acid dissociation [Ce(C2H7O7P2)(H2O)6]²⁺ ⇌ [Ce(C2H6O7P2)(H2O)6]⁺ + H⁺ in water, ligand, in any protonation state: 1-hydroxyethane-1,1-diphosphonate by ωB97M-V/SMD//B3LYP-D4 with 12 explicit outer waters (remark: this method missed its lab check; the method's mean absolute error on like measurements is 1.6 log units) -> pKa at 25 °C -2.8, standard Gibbs energy of reaction at 25 °C -16.1 kJ/mol
the gas-phase dissociative ionization e⁻ + Zr(NH2)(NMe2) → Zr(NH2) + NMe2⁺ (rearranged) + 2 e⁻ by PBE0-D3(BJ)//ωB97X-D3(BJ) (remark: not checked against measurements; a ground state's spin is unsure) -> thermochemical threshold energy at 0 K 9.72 eV
wurtzite AlN (P6_3mc), substitutional Os on the Al site (Os_Al), charge +3, spin 1, about C3v symmetry, nucleus: N with 4 Al at 1.86 to 1.91 Å, 3.7 Å from the atom with the most spin, mean of 6 alike by HSE -> principal ¹⁴N hyperfine value (smallest in size) 0.33 MHz, principal ¹⁴N hyperfine value (middle in size) 0.47 MHz, principal ¹⁴N hyperfine value (largest in size) 1.14 MHz, core-polarization part of the isotropic ¹⁴N hyperfine coupling -0.22 MHz
monoclinic ZrO2 (P2_1/c), Ti–vacancy complex (Ti_Zr–V_O), charge -1, spin 1/2, on the O site with 3 Zr at a mean 2.09 Å, about C1 symmetry, nucleus: Zr with 6 O at 2.04 to 2.29 Å, 3.36 Å from the atom with the most spin by PBEsol on HSE06 geometries -> net spin on the atom (in its Voronoi cell) -0.027 electrons
Ge(111), with one H on each top Ge atom, ordered monolayer of the alkyne C6H10 (Ge-H* + R-C≡CH → Ge-CH=CHR*, R = butyl), 3.61 molecules per nm², 1 per cell by rev-vdW-DF2 (remark: this kind of calculation missed its lab check; such tilts were far too large) -> tilt of the tails from the surface normal 62 degrees
lone Ag adatom at a step of Ni(100) whose edge runs along a close-packed row by transition-state theory on RPBE (remark: the same calculation in r2SCAN+rVV10 missed its lab check on barriers; the prefactor is assumed, and may be tenfold off) -> rate per path of descending the step by exchange (25 °C) 3.6e-06 s⁻¹, rate per path of descending the step by exchange (100 °C) 0.013 s⁻¹, rate per path of descending the step by exchange (250 °C) 150 s⁻¹, rate per path of descending the step by exchange (400 °C) 27000 s⁻¹
amorphous InGaZnO4 surface with OH at an areal density of 6.9 nm⁻², surface Ga atom (bonded to 3 O, and to N of the adsorbate; 1.1 Å below the adsorbate-free surface's top heavy atom) beside intact adsorbed SiH2(NHtBu)2, at a coverage of 0.43/nm² by r2SCAN ΔSCF on r2SCAN+rVV10 geometries (remark: its lab check passed, but had no case like this; one small patch, and a learned potential made the glass; the surface is metastable, as it has a lower form; its calibration, in a metal, may not carry over; a bond of the surface opens) -> core-level Ga 2p3/2 binding energy (from the vacuum level of the adsorbate-free surface, calibrated to one measured line) 1122.28 eV
amorphous Ga-Zn oxide (Ga:Zn = 5:1), O atom (bonded to 2 Ga; to 3 Ga without the defect; 3.48 Å from the defect) at interstitial H (charge -1; as a hydroxyl; nearest metals Zn at 2.3 Å, Ga at 2.3 Å, Ga at 2.4 Å, Ga at 2.7 Å and Ga at 3.0 Å) by HSE06 on r2SCAN geometries (remark: such values missed their lab check; a learned potential made the glass; metals trap two of the electrons; includes a lasting rearrangement of the glass) -> quadrupole coupling C_Q of ¹⁷O -5.88 MHz
CO* on Br-precovered Mo(110), 6.2 Br nm⁻², supercell area of 1.12 nm² by RPBE//rev-vdW-DF2 (remark: the same calculation in rev-vdW-DF2 missed its lab check on clean surfaces) -> adsorption energy (negative if bound) -1.36 eV, change in adsorption energy from the clean surface (positive if weaker) 0.09 eV
amorphous InGaZnO_x (In/Ga/Zn molar ratio 10/1/1), O atom (bonded to 3 In and 1 Ga; to 2 In and 1 Ga without the defect; 2.65 Å from the defect) at interstitial H (charge -1; as H on metal; nearest metals In at 1.9 Å, In at 2.2 Å, Ga at 2.9 Å, Zn at 2.9 Å and In at 3.1 Å) by LAK on r2SCAN geometries (remark: such values missed their lab check; a learned potential made the glass; usually not the lowest form at this charge) -> quadrupole coupling C_Q of ¹⁷O 2.34 MHz
reaction of F⁻ with SiF3-CH2NH2 in water that breaks the Si-C bond (cluster model of an as-made or post-plasma low-k film), 3 additional explicit H₂O, etchant at 1 mol L⁻¹, associative reaction path by PBE0-D3(BJ)/SMD//B3LYP-D4 (remark: this method missed its lab check; the change with temperature is unreliable) -> log10 of the Eyring rate per bond in s⁻¹ (80 °C, 1 mol/L of etchant) -4.9
Ga vacancy near the SiO2/GaN(1-100) interface, 3.4 Å into the GaN from interface 2, site bonded to 4 N by r²SCAN (remark: one site in one model; the same calculation in HSE06 missed its lab check) -> effective correlation energy U (charge -1) 0.40 eV, effective correlation energy U (charge -2) 0.56 eV
α-cristobalite SiO2(101) with 4.9 single silanols per nm², C atom (in C5H14OSbSeSi; bonded to 2 H, O and C) of the adsorbed product of the step O-Sb(OEt)2* + Se(SiMe3)2 → O-Sb(OEt)(Se(SiMe3))* + SiMe3(OEt) (earlier: Sb(OEt)3 binds at O-H and loses OEt as EtOH), coverage 0.61 per nm² by HSE06 ΔSCF on r2SCAN+rVV10 geometries (remark: its lab check passed, but had no case like this; the product may have lower forms; less sure, as electrons probably drifted into a level that the hole pulls down) -> core-level C 1s binding energy (from the vacuum level of the adsorbate-free surface, calibrated to one measured line) 291.95 eV
amorphous InGaZnO_x (In/Ga/Zn molar ratio 2/1/1), In atom (bonded to 7 O; 3.75 Å from the defect) at an O vacancy holding one H (charge -1; as H on metal; the missing O was bonded to 3 In and 1 Zn; nearest metals Zn at 1.7 Å, In at 1.9 Å, In at 2.0 Å, In at 2.4 Å and Ga at 3.7 Å) by LAK on r2SCAN geometries (remark: such values missed their lab check, which had only other elements; a learned potential made the glass; it may ionize in a larger cell; metals trap two of the electrons, and in HSE06 such forms are almost never as stable as charge +1) -> quadrupole coupling C_Q of ¹¹⁵In -120 MHz
o-HfO2 (Pca2_1), Al–F complex (Al_Hf–F_O), charge +1, spin 1/2, on the O site with 3 Hf at a mean 2.10 Å, about C1 symmetry, nucleus: F with 2 Hf at 2.10 to 2.24 Å and 1 Al at 2.32 Å, part of the defect, 2.92 Å from the atom with the most spin by PBEsol on HSE06 geometries (remark: a lower, rearranged state exists; the electron may be partly the host's own; in a test radical the isotropic part was over 25% off the all-electron value) -> isotropic ¹⁹F hyperfine coupling a -5.48 MHz, axial ¹⁹F hyperfine coupling b (A∥ = a + 2b) 2.04 MHz
[Cu(C2H8N2)(OH)(H2O)]⁺(aq), square planar, doublet, ligand bound by 2 amine N; ligand, in any protonation state: ethylenediamine by B3LYP-D4/C-PCM with 12 explicit outer waters -> mean bond length from Cu to the ligand's amine N 2.039 Å, mean bond length from Cu to hydroxide 1.962 Å, mean bond length from Cu to water 2.076 Å, number of hydrogen bonds donated to the outer waters 5, number of hydrogen bonds accepted from the outer waters 3